Computed values

Formula, System, Functional, Remark, Deuterium kinetic isotope effect (kH/kD) for the backward reaction at 125 °C, Deuterium kinetic isotope effect (kH/kD) for the backward reaction at 400 °C
regular Zn–O bond near the a-SiO2/a-InGaZnO4 interface (model 2), "0.1 Å into the amorphous SiO2 from interface 1, total charge 0, reaction: Zn-O + H2O → Zn-OH + H-O", r²SCAN + harmonic transition-state theory, "one path at one site in one model; only H's modes are counted, with one too many at the saddle; no tunnelling; not checked against measurements", 1.8, 1.4
V_O defect in the interface region of a-HfO2 on a-InGaZnO4, "0.5 Å into the amorphous InGaZnO4 from interface 2, total charge +2, reaction: H in the O vacancy + H on a nearby anion → the vacancy + H2", r²SCAN + harmonic transition-state theory, one path at one site in one model; only H's modes are counted; no tunnelling; not checked against measurements, 2.1, 1.9
V_O defect in the interface region of a-HfO2 on a-In2O3, "2.4 Å into the amorphous In2O3 from interface 1, total charge +2, reaction: H in the O vacancy + H on a nearby anion → the vacancy + H2", r²SCAN + harmonic transition-state theory, "one path at one site in one model; may include a change elsewhere in the stack; only H's modes are counted, with one too many at the saddle; no tunnelling; not checked against measurements", 1.0, 1.0
ordinary oxygen site in the vicinity of the interface of amorphous Al2O3 on amorphous InGa3Zn2O8, "1.2 Å into the amorphous Al2O3 from interface 1, total charge +1, reaction: O-H → H on another O, sought towards the channel's middle", r²SCAN + harmonic transition-state theory, "one path at one site in one model; the products have a lower arrangement; only H's modes are counted, with one too many at the saddle; no tunnelling; not checked against measurements", 1.3, 1.2